Calculated properties

With r2SCAN+rVV10, we obtain for ZnReCl6 in P-31c, #163 a G-modulus of 12 GPa and a Young's modulus of 30 GPa.

With r2SCAN, we obtain for Tl2MoO6 in C2/c a formation energy from the elements of -1.29 eV per atom.